DFT results

chalcopyrite CdSnSb2 was studied in r²SCAN+rVV10, where its nearest neighbours (Cd–Sb) equals 2.81 Å and its nearest neighbours (Sn–Sb) equals 2.82 Å.
PdAu4Zn5 (P4/mmm) was studied in DFT (r2SCAN), where its nearest neighbours (Pd–Zn) equals 2.64 Å and its nearest neighbours (Au–Zn) equals 2.73 Å.
Within DFT (r2SCAN), InGa4Bi (P6/mmm, No. 191) is found to have a nearest neighbours (Ga–Ga) of 2.50 Å, a nearest neighbours (In–Ga) of 3.26 Å and a nearest neighbours (Ga–Bi) of 3.31 Å.
HfNbCr4 (F-43m, No. 216) was studied in DFT (r2SCAN), where its nearest neighbours (Cr–Cr) equals 2.46 Å, its nearest neighbours (Hf–Cr) equals 2.89 Å and its nearest neighbours (Nb–Cr) equals 2.89 Å.